{"compound": "Ge₄N₄SO", "space_group": "Cm", "method": "DFT (LDA)", "ΔE_mix vs. Cmc21 Ge₂N₂O and Cmc21 Ge₂N₂S [meV per atom]": 4.136}